Formula & Space group & Case & Method & Remark & Result \\
\hline
gas-phase dissociative ionization e⁻ + Ir(CO)(CNMe) → Ir(CNMe) + CO⁺ + 2 e⁻ & - & CNMe: methyl isocyanide & CCSD(T)//ωB97X-D3(BJ) & not checked against measurements & minimum energy thermochemically required for the reaction at 0 K 16.21 eV \\
gas-phase ion-pair formation e⁻ + ZnMe(dmp) → ZnMe⁻ + dmp⁺ (rearranged) + e⁻ & - & dmp: 3-dimethylaminopropyl & r2SCAN-D4//ωB97X-D3(BJ) & not checked against measurements & minimum energy thermochemically required for the reaction at 0 K 7.52 eV \\
Au & Fm-3m & Ni on Au's site at the intrinsic stacking fault on (111) & r2SCAN meta-GGA & - & nickel Bader net charge at the nearest site to the fault plane 0.46 e; nearest-neighbour distance of Ni at the site closest to the fault plane 2.855 Å; net atomic charge of Ni from Bader analysis, far from the fault 0.39 e; shortest interatomic distance to Ni at a site far from the fault 2.843 Å; defect relaxation volume away from the fault, in the bulk-like region -6.4 Å³ \\
EI fragmentation ZrF(OH)$_2$ + e⁻ → [OH]⁺ + ZrF(OH) + 2e⁻ (gas phase) & - & - & ωB97M-V//ωB97X-D3(BJ) & not checked against measurements; a ground state's spin is unsure & minimum energy thermochemically required for the reaction at 0 K 18.73 eV \\
Co_4/ML-WS$_2$ (ML = monolayer) & - & lowest-energy structure found, unreacted with the surface & rev-vdW-DF2 & the same calculation in r2SCAN+rVV10 missed its lab check & E$_b$ = [n E$_{adatom}$/slab − E$_{cluster}$/slab − (n − 1) E$_{slab}$]/n 0.63 eV; E$_{form}$ per atom (vs. bulk metal) 2.03 eV; cohesive energy per atom of the adsorbed cluster, including its bonding to the surface, vs. free atoms (positive = bound) 3.14 eV \\
gaseous Zr(SH)2 & - & name: bis(sulfanyl)zirconium & binary-encounter-Bethe (BEB) theory on Hartree-Fock orbitals with an ωB97M-V threshold & not checked against measurements; Hartree-Fock's electronic state may differ from DFT's; a ground state's spin is unsure & maximum total ionisation cross section by electron impact 13.5 Å²; energy of the electron-impact ionisation cross-section maximum 58 eV \\
Si dangling bond bonded to two O atoms and one Si atom near the interface between SiO$_2$ and Si(111) & - & 1.4 Å into the amorphous SiO2 from interface 1, total charge 0, reaction: Si• + H2 → Si-H + H & HSE06 hybrid DFT & one path at one site in one model; the released atom ends up bonded, not free; an end point may not be fully relaxed; this method missed its lab check & relative energy of the initial state (zero: separated neutral dangling bond and H$_2$ gas molecule) 0.12 eV; reaction energy ΔE$_r$ with non-interacting reactants and non-interacting products 0.71 eV \\
CuAu$_3$ & Pm-3m, #221 & crystal structure from r2SCAN & LAK + Boltzmann transport with a constant mean free path & the same calculation in r2SCAN missed its lab check & Hall carrier density at 295 K from the absolute value of the average Hall coefficient 8.93 ×10²² cm⁻³; Hall mobility at 295 K normalized to a 1 nm mean free path 0.719 cm²/(V s) \\
the gas-phase dissociative ionization e⁻ + GeMe3(acac) → GeMe2(acac) + CH3⁺ + 2 e⁻ & - & acac: acetylacetonato & r2SCAN-D4//ωB97X-D3(BJ) & not checked against measurements & minimum energy thermochemically required for the reaction at 0 K 12.30 eV \\
amorphous InGaZnO$_4$ with 6.9 OH groups/nm² & - & surface Zn atom (bonded to 3 O, and to Cl of the adsorbate; 3.4 Å below the adsorbate-free surface's top heavy atom) beside intact adsorbed BCl3, at a coverage of 0.86/nm² & PBEsol ΔSCF on r2SCAN+rVV10 geometries & its lab check passed, but had no case like this; one small patch, and a learned potential made the glass; the surface is metastable, as it has a lower form; a bond of the surface opens & Zn 2p3/2 relative binding energy (substrate line set to zero) 0.46 eV \\
amorphous WO3 with 4.1 OH per nm² (a model of tungsten's native oxide) & - & reaction O-H* + MoF6 → O-MoF5* + HF, 1.46 nm² cell & HSE06-D3(BJ)//r2SCAN+rVV10 & r2SCAN+rVV10 missed its lab check on barriers; one patch of a glass that a learned potential made & transition-state energy relative to the adsorbed state 0.89 eV; E$_{TS}$ − E(separated reactants) 0.44 eV \\
clean W(110) surface & - & reaction HfCl4 → HfCl3* + Cl* at a full inhibitor layer of trichloro(propyl)silane (bound by Si(nPr)Cl3 → SiC3H7* + 3 Cl*; 1.3 per nm²), less one molecule per cell,, 1.48 nm² surface unit cell, gas-phase pressure of 10 Pa & transition-state theory on r2SCAN+rVV10 & not checked against measurements; with estimated vibrations & Arrhenius activation energy of the reaction from the adsorbed state at 250 °C 0.33 eV; base-10 logarithm of the Arrhenius A factor for reaction from the adsorbed precursor state in s⁻¹ at 250 °C 13.1; log10 of the first-order rate constant for reaction of the adsorbed species, in s⁻¹, at 250 °C 9.9; base-10 logarithm of the reverse rate coefficient in s⁻¹ at 250 °C 9.7; log10 of the site-normalized forward reaction rate in s⁻¹ at 250 °C, treating the reaction as irreversible 4.1 \\